U2YO7 (R-3m) by HSE06 => calculated Eg (direct) 2.18 eV
RuNb2Ta2(110) surface (I4/mmm) by r2SCAN => r²SCAN adsorption energy E_ads of molecularly adsorbed H2O -0.86 eV
NiHg7Cu8Ag8Ge8S32 (C2) by r2SCAN => enthalpy of formation -0.33 eV/atom
InYS3(100) surface (Pnma) by r2SCAN => specific surface energy 0.21 J/m2
HoSeBr (Pmmn), aluminum interstitial defect by the study of a defect in DD-RSH-CAM (with r2SCAN+rVV10's lattice and size correction) (remark: 4f levels left out) => deepest defect level from the nearest band edge (DD-RSH-CAM) 1.88 eV
RuMoP (Pnma) by a calculation of the electrons' pair interaction (RPA screening on LDA's bands) => Coulomb parameter μ 0.34
Bi2MgTiO6 (R3) by HSE06 => calculated band gap 3.91 eV
AlAg5Mg2 (P4/mmm) by LDA => net spin moment 0.00 μB per atom
SnAlAgSe4 (I-4) by HSE06 => calculated band gap 1.98 eV; vs experiment: SnAlAgSe4 (tetragonal): band gap = 1.85 eV
Sr4GeN4(011) surface (C2/c) by r2SCAN (remark: perhaps lowered by a distortion) => specific surface energy 0.72 J/m2
A-type Dy2O3, fluorine interstitial defect by r2SCAN, against HSE06's band edges (remark: 4f levels left out) => EC − ED 4.44 eV, acceptor level position above Ev 1.31 eV, ionization energy of the deepest defect level, measured from the nearer band edge 1.31 eV
MoIn6O12 (R-3) by r2SCAN => calculated Eg (direct) 2.77 eV
InCd2LiTe4 (I-42m) by HSE06+D3 => net spin moment 0.00 μB per atom
GdS2H (P21/m) by r2SCAN+rVV10 => enthalpy of formation -1.55 eV/atom
cubic perovskite SnBaO3 by r2SCAN => electronic contribution to the dielectric constant 4.35, lowest optical phonon frequency at Γ 132 cm^-1, highest optical phonon frequency for q → 0 including the nonanalytic term 710 cm^-1; vs experiment: electronic permittivity = 3.39 (single crystal, 298 K, melt-grown, ellipsometry)
Mg2C (Fm-3m), interstitial Al by a hydrogen-like model (on r2SCAN's band mass) (remark: a hydrogen-like estimate) => donor level below the CBM (DD-RSH-CAM) 0.02 eV
Sc4Sb3S (Cmmm) by PBEsol => enthalpy of formation -1.19 eV/atom
Hf7SrNaO16 (P1) by PBE0 (remark: the magnetic order is undecided) => largest local moment 0.78 μB, μ_0M_s 0.04 T
GaIn7Sb24S48 (Cm) by HSE06+D3 => net spin moment 0.00 μB per atom
CePtSi (I41md), (105) surface by r2SCAN => specific surface energy 1.33 J/m2
Ta15Sr8SbO48(1-10) surface (P1) by r2SCAN => specific surface energy 1.27 J/m2
Pt2NiCo(102) surface (P4/mmm) by r2SCAN (remark: on (102), next to Ni) => r2SCAN H2S* dissociation barrier 0.17 eV, transition-state (TS) energy for H2S splitting at the r2SCAN level -0.58 eV
Zn3TeSe2 (Cc), germanium at the selenium position by the study of a defect (r2SCAN+rVV10, along one configuration coordinate) => full width at half maximum of the defect emission at 300 K 0.31 eV, Huang-Rhys factor of the defect 15.9
Co4Fe5(110) surface (I4/mmm) by r2SCAN => specific surface energy 2.68 J/m2